Simulation summary

AlBi4In4Sb (P1)
functional: r2SCAN
mean distance from Bi to its 4 nearest neighbours: 2.890 Å

BiIr4P4Sb3 (P1)
functional: r2SCAN
mean distance from Bi to its 4 nearest neighbours: 2.701 Å